DFT results

When a (001) film of NiS (about 14 Å thick, with Te for the outermost S) is calculated with DFT (PBEsol), the average nearest-neighbour interatomic distance is 2.297 Å, the z_max − z_min of the atomic positions is 13.56 Å and the shortest interatomic distance between a substituted site and the remainder of the film is 2.554 Å.

We ran revPBE on the (110) surface of lutetium pyrosilicate (space group C2/m) (10.6 Å slab) and found that its E_vac − E_VBM is 6.35 eV.

We ran DFT (r2SCAN) on neutral V_Ga (next to 2 As and 2 P) in Ga3As2P (space group I-4m2) (periodic cell with 30 atoms) and found that its average outward breathing displacement of the defect's nearest neighbours is -0.162 Å and its maximum host-atom displacement is 0.253 Å.

We ran DFT (PBEsol) on neutral V_H in lutetium dihydride (space group I4/mmm) (-2% biaxial (001) strain, 24-atom supercell, H-rich conditions) and found that its ΔEf is 1.45 eV.